[r2SCAN+rVV10] orthorhombic Rb4AuO in Cmcm, No. 63: Rb 4p orbital occupancy per atom = 6.0, DOS-weighted average of E − EF over occupied Rb 4p states = -12.63 eV, Au 5d orbital occupancy per atom = 9.9, DOS-weighted average of E − EF over occupied Au 5d states = -4.19 eV, O 2p orbital occupancy per atom = 5.4, DOS-weighted average of E − EF over occupied O 2p states = -1.52 eV
[DFT-r2SCAN] monoclinic PtAl in C2/m, No. 12: shortest Pt–Al bond length = 2.57 Å